Simulation summary

RbMnP (space group P4/nmm, no. 129)
functional: GGA-PBE
largest atomic moment: 2.89 μB
magnetisation: 0.00 T
size of the spin polarisation at Fermi level: 0.0 %
lead of parallel spins over the best other order: -97 meV per magnetic atom